Formula & Space group & Theory & Result \\
\hline
PuAlSiH & P-6m2 & r2SCAN meta-GGA & L* (CIELAB colour) 73; CIELAB a* -2; b* coordinate in CIELAB colour space -2; CIE 1976 a,b chroma 3 \\
AuZnZr4 & P4/mmm, No. 123 & r2SCAN meta-GGA & imaginary dielectric function ε_2 (interband only) at 0.5 eV 57; imaginary dielectric function ε_2 (interband only) at 0.75 eV 43; imaginary dielectric function ε_2 (interband only) at 1 eV 33; imaginary dielectric function ε_2 (interband only) at 1.25 eV 27; imaginary dielectric function ε_2 (interband only) at 1.5 eV 33; imaginary dielectric function ε_2 (interband only) at 2 eV 23 \\
CrLi4O6Pb & C2, No. 5 & r2SCAN shifted to the HSE06 gap & RI at 589 nm (5° from the c axis) 2.02; index of refraction at 31° to the a-axis for a wavelength of 589 nm 2.19; real part of the refractive index at 589 nm with the electric field 22° off the b axis 2.37 \\
CuGa & Pnma, No. 62 & r2SCAN meta-GGA & N_3d(E_F) of Cu in states/(eV·Cu atom) 0.070; N_4s(E_F) of Ga in states/(eV·Ga atom) 0.075; N_4p(E_F) of Ga in states/(eV·Ga atom) 0.24 \\